Computed values

r2SCAN predicts that orthorhombic yttrium technetium oxide Y3TcO7 [C222_1] has a mean Bader charge on yttrium atoms of 2.25 e, a mean Bader charge on technetium atoms of 2.38 e and a mean Bader charge on oxygen atoms of -1.30 e.

r2SCAN predicts that orthorhombic zirconium gold nitride Zr2AuN [Cmcm] (remark: metallic, and in good metals electrons carry most of the heat) has a B/G of 2.14, a speed of sound (longitudinal) of 5.36 km s⁻¹, a transverse sound velocity of 2.87 km s⁻¹, an average speed of sound of 3.21 km s⁻¹, a TD of 379 K and a glass limit of κ_lat of 0.97 W/(m K).

HSE06 predicts that Eu(BF4)2 [C2/m] has a theoretical minimum direct energy gap of 4.77 eV.

r2SCAN predicts that triclinic lithium tungsten oxide Li4WO5 [P-1] has a C24 of -26.0 GPa, a C25 of 14.0 GPa, a C26 of 18.4 GPa, a C34 of 17.4 GPa, a C35 of -21.4 GPa and a C36 of 14.5 GPa.